[HISS] V_O with added H near the a-La2O3/a-SiO2 interface, distance from interface 1 into the amorphous SiO2: 6.0 Å (remark: one site in one model; the passivant doesn't stay bonded at the defect; includes a wider rearrangement of the stack; its depth differs with its charge; the same calculation in HSE06 missed its lab check): +3/+1 trap level above the valence band edge of amorphous La2O3 = 2.21 eV